At the LDA level, rhombohedral Al₂TeSe in R3m shows an atomic volume of 26.9 Å³ per atom.
According to PBE+D3(BJ), tetragonal Ti₂GeO₂ in I4̄m2 has an atomic volume of 16.1 Å³ per atom.
At the PBEsol level, a sheet of HfSnS2Se2 (on the lattice of TiSnS2Se2) shows an electronic DOS in a window of about ±0.2 eV centered on the Fermi energy of 0.167 states/eV per atom.
At the PBEsol level, cubic Nb₂C in Fd3̄m (remark: doubtful: it includes the strain energy of another functional's geometry) shows a formation energy per atom of -0.46 eV per atom. Experiment gives Nb2C (β) a formation enthalpy of -195 kJ/mol, or -0.67359 eV/atom (298.15 K).